Task: estimate the DFT-r2SCAN result for CaSbAsO6 [P-31c, #163].
Answer: m_h (∥ ab) 8.6 mₑ and c-axis hole effective mass 3.5 mₑ